Crystal & Case & Theory & ²⁷Al C$_Q$ [MHz] & Atomic spin population (Voronoi partitioning) [electrons] \\
\hline
aluminum nitride (AlN) & substitutional Hf impurity at the Al site neighboring a substitutional S impurity at the N site, charge 0, spin 1, about C3v symmetry, nucleus: Al with 3 N at 1.85 to 1.87 Å and 1 S at 2.19 Å, 3.76 Å from the atom with the most spin, mean of 3 alike & PBEsol on HSE06 geometries & 8.91 & 0.034 \\